## Y2Sc4InGaN8 [Fmm2, no. 42]
GGA-PBEsol results
energy of mixing from YSc2InN4 and YSc2GaN4 in the Pmm2 structure: -3.034 meV/atom
hole mass (harmonic mean over directions): 0.372 m_e